Relaxed structures from a DFT study of CH3C(O)O adsorbed on Ir(100)

They can include metastable forms and reference structures, such as a clean host or a free molecule. Learned potentials proposed many of the starting structures, and made any amorphous part.

A slab (C2H3Ir80O2), relaxed in rev-vdW-DF2 with the first 48 atoms held:
87
Lattice="10.9144 0 0 0 10.9144 0 0 0 25" pbc="T T F"
Ir 0 0 6
Ir 2.729 0 6
Ir 5.457 0 6
Ir 8.186 0 6
Ir 0 2.729 6
Ir 2.729 2.729 6
Ir 5.457 2.729 6
Ir 8.186 2.729 6
Ir 0 5.457 6
Ir 2.729 5.457 6
Ir 5.457 5.457 6
Ir 8.186 5.457 6
Ir 0 8.186 6
Ir 2.729 8.186 6
Ir 5.457 8.186 6
Ir 8.186 8.186 6
Ir 1.364 1.364 7.929
Ir 4.093 1.364 7.929
Ir 6.822 1.364 7.929
Ir 9.55 1.364 7.929
Ir 1.364 4.093 7.929
Ir 4.093 4.093 7.929
Ir 6.822 4.093 7.929
Ir 9.55 4.093 7.929
Ir 1.364 6.822 7.929
Ir 4.093 6.822 7.929
Ir 6.822 6.822 7.929
Ir 9.55 6.822 7.929
Ir 1.364 9.55 7.929
Ir 4.093 9.55 7.929
Ir 6.822 9.55 7.929
Ir 9.55 9.55 7.929
Ir 0 0 9.859
Ir 2.729 0 9.859
Ir 5.457 0 9.859
Ir 8.186 0 9.859
Ir 0 2.729 9.859
Ir 2.729 2.729 9.859
Ir 5.457 2.729 9.859
Ir 8.186 2.729 9.859
Ir 0 5.457 9.859
Ir 2.729 5.457 9.859
Ir 5.457 5.457 9.859
Ir 8.186 5.457 9.859
Ir 0 8.186 9.859
Ir 2.729 8.186 9.859
Ir 5.457 8.186 9.859
Ir 8.186 8.186 9.859
Ir 1.36 1.364 11.81
Ir 4.097 1.364 11.81
Ir 6.824 1.364 11.815
Ir 9.547 1.364 11.815
Ir 1.375 4.107 11.835
Ir 4.083 4.107 11.835
Ir 6.819 4.087 11.81
Ir 9.552 4.087 11.81
Ir 1.374 6.822 11.844
Ir 4.083 6.822 11.844
Ir 6.82 6.822 11.806
Ir 9.552 6.822 11.807
Ir 1.375 9.536 11.835
Ir 4.083 9.536 11.835
Ir 6.819 9.556 11.81
Ir 9.552 9.556 11.81
Ir 2.729 0.023 13.634
Ir 5.461 0.003 13.639
Ir 8.186 -0.001 13.636
Ir 10.911 0.003 13.639
Ir 2.729 2.706 13.634
Ir 5.461 2.726 13.639
Ir 8.186 2.729 13.636
Ir 10.911 2.726 13.639
Ir 5.488 5.455 13.634
Ir 8.186 5.457 13.631
Ir 10.883 5.455 13.634
Ir 5.489 8.189 13.634
Ir 8.186 8.186 13.631
Ir 10.883 8.188 13.634
Ir 2.729 5.413 13.721
Ir 2.729 8.23 13.72
O 2.729 5.688 15.77
O 2.732 7.955 15.769
C 2.725 6.822 16.353
C 2.687 6.83 17.852
H 2.962 5.847 18.248
H 1.664 7.075 18.174
H 3.357 7.608 18.238

A slab (C2H3Ir80O2), relaxed in rev-vdW-DF2 with the first 48 atoms held:
87
Lattice="10.9144 0 0 0 10.9144 0 0 0 25" pbc="T T F"
Ir 0 0 6
Ir 2.729 0 6
Ir 5.457 0 6
Ir 8.186 0 6
Ir 0 2.729 6
Ir 2.729 2.729 6
Ir 5.457 2.729 6
Ir 8.186 2.729 6
Ir 0 5.457 6
Ir 2.729 5.457 6
Ir 5.457 5.457 6
Ir 8.186 5.457 6
Ir 0 8.186 6
Ir 2.729 8.186 6
Ir 5.457 8.186 6
Ir 8.186 8.186 6
Ir 1.364 1.364 7.929
Ir 4.093 1.364 7.929
Ir 6.822 1.364 7.929
Ir 9.55 1.364 7.929
Ir 1.364 4.093 7.929
Ir 4.093 4.093 7.929
Ir 6.822 4.093 7.929
Ir 9.55 4.093 7.929
Ir 1.364 6.822 7.929
Ir 4.093 6.822 7.929
Ir 6.822 6.822 7.929
Ir 9.55 6.822 7.929
Ir 1.364 9.55 7.929
Ir 4.093 9.55 7.929
Ir 6.822 9.55 7.929
Ir 9.55 9.55 7.929
Ir 0 0 9.859
Ir 2.729 0 9.859
Ir 5.457 0 9.859
Ir 8.186 0 9.859
Ir 0 2.729 9.859
Ir 2.729 2.729 9.859
Ir 5.457 2.729 9.859
Ir 8.186 2.729 9.859
Ir 0 5.457 9.859
Ir 2.729 5.457 9.859
Ir 5.457 5.457 9.859
Ir 8.186 5.457 9.859
Ir 0 8.186 9.859
Ir 2.729 8.186 9.859
Ir 5.457 8.186 9.859
Ir 8.186 8.186 9.859
Ir 1.364 1.368 11.81
Ir 4.107 1.354 11.835
Ir 6.822 1.354 11.844
Ir 9.536 1.354 11.835
Ir 1.364 4.096 11.815
Ir 4.087 4.091 11.81
Ir 6.822 4.091 11.807
Ir 9.556 4.091 11.81
Ir 1.364 6.819 11.815
Ir 4.087 6.824 11.81
Ir 6.822 6.823 11.806
Ir 9.556 6.824 11.81
Ir 1.364 9.546 11.81
Ir 4.107 9.56 11.835
Ir 6.822 9.559 11.844
Ir 9.536 9.56 11.835
Ir 0.023 0 13.634
Ir 2.706 0 13.634
Ir 0.003 2.732 13.639
Ir 2.726 2.732 13.639
Ir 5.455 2.76 13.634
Ir 8.189 2.76 13.634
Ir -0.001 5.457 13.636
Ir 2.729 5.457 13.636
Ir 5.457 5.457 13.631
Ir 8.186 5.457 13.631
Ir 0.003 8.182 13.639
Ir 2.726 8.182 13.639
Ir 5.455 8.155 13.634
Ir 8.188 8.155 13.634
Ir 5.413 0 13.721
Ir 8.23 0 13.721
O 5.688 10.907 15.769
O 7.955 10.907 15.77
C 6.821 10.893 16.352
C 6.821 10.823 17.851
H 6.811 9.762 18.146
H 5.922 0.387 18.253
H 7.729 0.371 18.253
